Formula	Space group	System	Theory	Remark	Electron affinity [eV]
orthorhombic GeMg2O4(010) surface	Pbam	thickness t = 9.0 Å	HSE06	-	2.50
trigonal FeKMo2O8(10-10) surface	P-3m1	thickness t = 9.8 Å	r2SCAN+rVV10	-	4.77
monoclinic Hf2S4Se2Zr	C2	free-standing 2D crystal, layer count 2	HSEsol	-	5.08
monoclinic PbS2Sn(010) surface	C2/m	thickness t = 6.2 Å	PBEsol	-	3.88
trigonal LiRhS2(10-10) surface	P-3m1	thickness t = 9.3 Å	r²SCAN	-	5.33
tetragonal AgBHg2Se4(100) surface	I-4	thickness t = 11.5 Å	HSE06	-	4.79
LaAuZnAs2	P3m1	(11-20) surface, 8.6 Å film	vdW-DF3-opt1	-	3.47
SrBiF5	C2/c	(010) surface, 8.0 Å film	PBEsol	-	1.67
VSiO3	-	(001) film, about 10 Å thick (on the ordered crystal's own axes), with S for the outermost O	r²SCAN	-	3.27
ordered Sn0.5Ge0.5Se	-	free-standing 2D crystal	PBEsol	-	3.53
trigonal AgP2ScSe6	P-31c	free-standing 2D crystal, layer count 3	HSE06+D3	doubtful: the cell may not be fully relaxed	3.72
BrClZr	-	neutral Cl on the Br site (Cl_Br) in a sheet, 36-atom host supercell	HSE06	doubtful	2.83